Computed values

Calculations on Ru6MoCr in P-6m2 (+2% uniaxial strain along [11-20]) with HSE06 (remark: doubtful: the cell isn't fully relaxed) yield a volume of 13.4 Å³ per atom. Calculations on CuRh5Al9 in R3 (at 6 GPa) with PBEsol yield a volume of 14.6 Å³ per atom.